SnPb2O4 (P1, triclinic)
functional: DSH+SOC
theoretical smallest direct gap: 3.455 eV

RbBrF2 (P63/mmc), -2% biaxial strain in the (0001) plane
functional: AM05
remark: without LO-TO splitting
top zone-centre optical mode: 509 cm^-1